Simulation summary

Q: What does transition-state theory on rev-vdW-DF2//r²SCAN+rVV10 (no better than guessing on published processes) give for the initial uptake of bis(ethylcyclopentadienyl)ruthenium with no inhibitor on bare W(110) vs. methylated a-SiO2 as a SiOCH model (2.8 nm⁻² Si-CH3, 1.4 nm⁻² OH) (precursor at 10 Pa) (remark: this method missed its lab check on sticking probabilities; first steps on ideal surfaces, not a film's selectivity; one patch of a glass that a learned potential made; the slab may have a lower form; this approach missed its lab check on selectivity; uptake on SiOCH may be too high; uptake on W(110) may be too high)?
A: The log10 of the uptake rate ratio of W(110) to SiOCH at 250 °C is 17.8 and the log10 of the uptake rate ratio of W(110) to SiOCH at 350 °C is 15.0.